Calculated properties

| compound | symmetry | system | measured | method | remark | result |
|---|---|---|---|---|---|---|
| V3Zn6Al2Ga intermetallic | C2/m | pressure: 2 GPa | - | BEEF-vdW | - | electronic density of states near the Fermi level (within about 0.4 eV) 0.415 states/eV per atom |
| copper hafnium oxide CuHfO3 | R3c | - | - | SevenNet-l3i5 (machine-learned potential) | - | formation energy per atom -2.23 eV atom⁻¹ |
| KMgPCl6 | P312 | - | - | PET-MAD-S 1.6 (machine-learned potential) | - | K0 20 GPa |
| NbAl intermetallic | P63/mmc | - | - | DFT-PBEsol | - | (ρλ)_ab 8.206 10⁻¹⁶ Ω m²; c-axis resistivity–mean free path product 17.79 10⁻¹⁶ Ω m² |
| ordered Ga0.6Al0.4Sb | Imm2 | - | Ga0.6Al0.4Sb (alloy, F-43m): band gap 1.16 eV (300 K, cast ingot, p-type 8.6e17 to 2.8e18 cm-3, optical) | hybrid DFT (HSE06) | - | calculated energy gap 1.26 eV |
| 1T-VSe2 | P-3m1 | +1.6% biaxial strain in the (0001) plane | - | r2SCAN+D3(BJ)+SOC | - | net spin moment 0.36 Bohr magnetons per atom |
| PtAlGe | F-43m | on the lattice of PtAlSn | - | DFT-PBEsol | without LO-TO splitting | highest Γ-point phonon frequency 197 1/cm |
| BaNiGa intermetallic | P63/mmc | - | - | DFT-PBEsol | - | volume per atom 24.1 Å3/atom |
| SrZnGa4 intermetallic | P6/mmm | - | - | AM05 | - | volume per atom 20.1 Å3/atom |
| platinum palladium nickel silicide PtPdNi2Si2 | P4mm | - | - | DFT-PBEsol | - | formation energy per atom -0.72 eV atom⁻¹ |
| HfIrPtNi intermetallic | Pmmm | - | - | DFT-PBEsol | - | volume per atom 14.6 Å3/atom |
| Pb3Mg2Se2Te3 | Imm2 | - | - | DFT (r2SCAN) | - | harmonic mean of the directional hole effective masses 0.176 m_0 |